DFT results

DFT (r2SCAN) predicts that a neutral O interstitial in Ga7AlAs2Sb6 [Cm] (32-atom cell) has a largest displacement of a host atom of 0.392 angstrom.

DFT-PBEsol gives substitutional nickel on the zinc site in CaZnSi [P6₃/mmc] (sublattice concentration 1/8) a density of electronic states g(E) within roughly 0.4 eV on either side of the Fermi level of 0.376 states/eV per atom.

hybrid DFT (HSE06) gives substitutional scandium on the hafnium site (14-fold site) in Hf₆BGe₂ [P31m] (sublattice concentration 1/18) a density of electronic states g(E) within roughly 0.4 eV on either side of the Fermi level of 0.463 states/eV per atom.

DFT (r2SCAN) gives Be substituting for Mg in geikielite (MgTiO3) [R-3] (1 in 8) a unit-cell parameter a of 5.021 angstrom, a unit-cell parameter c of 13.97 angstrom, a mean distance between the dopant and its 6 nearest neighbours of 2.248 angstrom and a ΔV_atom/V_atom of -0.621 %.

DFT (r2SCAN) predicts that the NbMo₄(010) surface [Fmmm] (9.0 Å thick film) has a calculated bandgap energy of 0.0 eV.

TM predicts that substitutional sulfur on the oxygen site (3-fold site) in AgPd₂AuO₄ [P2/m] (sublattice concentration 1/12) has a calculated occupied-unoccupied gap of 0.000 eV.

MS0 predicts that substitutional indium on the aluminum site (4-fold site) in Sr₂Pt₄CuAl₃ [P4̄m2] (sublattice concentration 1/12) (remark: doubtful: it includes the strain energy of another functional's geometry) has a substitutional energy of 0.6 eV.

DFT (r2SCAN) predicts that the (001) surface of Ni2B [Pnma] (6.2 Å film) has a work function φ of 4.8 eV.

hybrid DFT (HSE06) predicts that Zr₁₂C₆AsP₂Se₃ [P6̄2m] has a ΔHf of -1.3 eV per atom.

DFT (LDA) predicts that AuNi₃In [C2/m] has a cell volume per atom of 13 Å^3/atom.

r2SCAN+SOC predicts that Au4Cu2Zn3 [C2/m] (remark: doubtful: it includes the strain energy of another functional's geometry) has a ΔHf of -0.2 eV per atom.

DFT (r2SCAN) predicts that the neutral indium vacancy (site 1 of 2) in InGaN₂ [Cc] (32-atom supercell) has a net spin magnetic moment per cell of 3 Bohr magnetons and a largest single-site spin moment (m_max) of 0.669 Bohr magnetons.

SevenNet-0 (machine-learned potential) gives K4ThO4 [C2/m] a cell volume per atom of 22 Å^3/atom.

r2SCAN+D4+SOC predicts that the BaSrNCl(112̄0) surface [R3m] (7.9 Å thick film) has a γ_surf of 0.6 J/m^2.

DFT (r2SCAN) gives Sc4Ga2Ge3O15 [Cc] a bulk elastic modulus of 158 GPa.

PET-OMAD-S (machine-learned potential) gives the LuAgTe₂(112̄0) surface [P3̄m1] (10.6 Å thick film) a γ_surf of 0.5 J/m^2.